Simulation summary

When gaseous ZrO(OH)2 (name: dihydroxooxozirconium) is calculated with binary-encounter-Bethe (BEB) theory on G0W0 levels//ωB97X-D3(BJ) (remark: not checked against measurements), the Maxwell-averaged electron ionisation rate coefficient ⟨σv⟩ at Te = 2 eV is 2.3e-16 m³/s, the Maxwell-averaged electron ionisation rate coefficient ⟨σv⟩ at Te = 3 eV is 2e-15 m³/s, the Maxwell-averaged electron ionisation rate coefficient ⟨σv⟩ at Te = 5 eV is 1.4e-14 m³/s and the Maxwell-averaged electron ionisation rate coefficient ⟨σv⟩ at Te = 10 eV is 7e-14 m³/s.